Computed values

We ran r²SCAN molecular dynamics on one impact of a neutral 6.8 eV Xe atom on uncovered Pt(111) substrate (target at 0 K, bombarded at 45° to the normal, line of incidence 1.08 and 1.87 Å from two Pt atoms in the top surface plane) (remark: one trajectory, not a mean) and found that its E_kin of the remaining atoms at the final time step (393 fs) is 1.36 eV, its rise in the system's potential energy when the run ends at 393 fs is 0.91 eV and its cumulative energy removed by heat-bath damping at the end of the run (t = 393 fs) is 0.67 eV.
We ran r²SCAN molecular dynamics on one impact of a neutral 25 eV Ar atom on monolayer of MoS2 (incident along the normal, on a line that passes 0.98 Å from S at the top and 1.12 Å from Mo 1.6 Å below the top, slab at 0 K) (remark: one trajectory, not a mean) and found that its E_kin of the remaining atoms at the final time step (704 fs) is 6.07 eV, its rise in the system's potential energy when the run ends at 704 fs is 8.87 eV and its cumulative energy removed by heat-bath damping at the end of the run (t = 704 fs) is 6.00 eV.